First-principles data

ZnCN2 (I-42d), Li on Zn's site; DD-RSH-CAM (remark: further charges may be stable); ε(+1/+2) − E$_{v}$: 0.57 eV; E$_{c}$ − ε(+1/+2): 5.72 eV; ε(0/+1) − E$_{v}$: 1.33 eV; E$_{c}$ − ε(0/+1): 4.96 eV; ε(-1/0) − E$_{v}$: 1.50 eV; E$_{c}$ − ε(-1/0): 4.79 eV
Ba7Zr(BO3)6 (R-3), O vacancy, site 18f at 0.04 0.87 0.17; r2SCAN with HSE06 band edges; ε(-2/-1) − E$_{v}$: 5.58 eV; E$_{c}$ − ε(-2/-1): 0.16 eV
IrV3O9 (C2/c), C on O's site, site 8f at 0.1 0.39 0.91; HSE; ε(0/+1) − E$_{v}$: 0.73 eV; E$_{c}$ − ε(0/+1): 0.94 eV; ε(-1/0) − E$_{v}$: 1.51 eV; E$_{c}$ − ε(-1/0): 0.16 eV
2H-SnS$_{2}$ (P$\bar{3}$m1), substitutional aluminum impurity at the tin site (AlSn); r2SCAN+rVV10 with HSE06 band edges; ε(-1/0) − E$_{v}$: 0.70 eV; E$_{c}$ − ε(-1/0): 1.61 eV
4H-SiC, fluorine–arsenic defect pair (FC–AsSi); HSE (remark: at or just beyond a band edge in HSE06); ε(+2/+3) − E$_{v}$: -0.10 eV; E$_{c}$ − ε(+2/+3): 3.24 eV; ε(-1/0) − E$_{v}$: 3.24 eV; E$_{c}$ − ε(-1/0): -0.10 eV
Sr2Bi2O5 (P21/m), Li on Sr's site, site 2e at 0.11 0.25 0.15; DD-RSH-CAM (remark: further charges may be stable); ε(-1/0) − E$_{v}$: 1.70 eV; E$_{c}$ − ε(-1/0): 2.37 eV
CuZnGaSe$_{3}$ (Cm), missing gallium atom (VGa); r2SCAN with HSE06 band edges (remark: further charges may be stable); ε(-3/-2) − E$_{v}$: 1.16 eV; E$_{c}$ − ε(-3/-2): 0.03 eV
LiBeN (P2$_{1}$/c), missing nitrogen atom (VN); DD-RSH-CAM; ε(-1/0) − E$_{v}$: 4.47 eV; E$_{c}$ − ε(-1/0): 0.49 eV